Computed values

With derived from perturbation theory for the dielectric response (r2SCAN), we obtain for indium sulfide (In2S3) in Ia-3, no. 206 a highest principal index of refraction of 2.68 and a ⟨Z*⟩(In) of 3.68 e.
With r2SCAN+rVV10, we obtain for RbAlSiTe4 in I222, no. 23 a theoretical density of 4.17 g/cm^3, an energy relative to the most stable decomposition products of -16 meV per atom and an atomization energy per atom of 3.38 eV per atom.